## Ni2CuZn6 [P-3m1, #164]
r²SCAN results
formation energy: -0.14 eV/atom

## Y3Pt4Si4 [Immm]
r²SCAN results
electrons per atom (filled shells, Y 4d): 2.2
band centre from the Fermi level (filled shells, Y 4d): -3.07 eV
electrons per atom (filled shells, Pt 5d): 8.9
band centre from the Fermi level (filled shells, Pt 5d): -4.10 eV
electrons per atom (filled shells, Si 3p): 3.0
band centre from the Fermi level (filled shells, Si 3p): -3.70 eV

## BaSrBiSbO6 [F-43m, #216]
r²SCAN results
volume: 15.5 Å³/atom

## C12H8F6O3 [P-1, #2]
r2SCAN+SOC results
valence spin splitting: 0.00 meV
valence spin splitting coefficient α: 0.00 eV Å
conduction spin splitting: 0.00 meV
conduction spin splitting coefficient α: 0.00 eV Å